Simulation summary

VTaCSe2 (P3m1), -0.75% biaxial strain in the (11-20) plane / PBEsol+DMFT / largest long-lived d-shell local moment in the paramagnetic state 0.102 μB / largest equal-time local magnetic moment of any d shell 1.782 μB / quasiparticle mass enhancement factor m*/mb 1.121
Fe2NiZnN (P4/mmm) / PBEsol+DMFT / largest long-lived d-shell local moment in the paramagnetic state 1.671 μB / largest equal-time local magnetic moment of any d shell 2.253 μB / quasiparticle mass enhancement factor m*/mb 3.972